Simulation summary

monoclinic Ti5La4Si4O22 in C2/m, no. 12 | HSE06 | computed least direct gap 0.60 eV
tetragonal HgMg2F6 in P42/mnm, no. 136 | r2SCAN | bulk modulus 95 GPa
tetragonal Al3Fe4Si in P4/mmm, no. 123 | r²SCAN, from the optical spectrum | plasma energy of the free electrons 2.87 eV
Rb2SiAs2 in Ibam | r2SCAN | bulk modulus 21 GPa